Simulation summary

formula, space group, theory, volume per atom [Å3/atom]
Sr2La2Sc6Ru2Sn4N, P4/mmm, r2SCAN meta-GGA, 24.8
LaCu2Si2, I4/mmm, r2SCAN meta-GGA, 17.0